Calculated properties

WC+SOC gives Lu2PdAg (space group P4/mmm) (remark: doubtful) an average electron speed at the Fermi level of 5.470 10⁵ m/s. rVV10 predicts that RhPt (space group P4/mmm) (remark: doubtful) has an average electron speed at the Fermi level of 3.568 10⁵ m/s. WC gives CdGa (space group P-6m2) (at the lattice parameters of MgGa) (remark: doubtful) an average electron speed at the Fermi level of 13.05 10⁵ m/s. mBEEF gives Ba2IrCu (space group R3m) (remark: doubtful) an average electron speed at the Fermi level of 2.775 10⁵ m/s.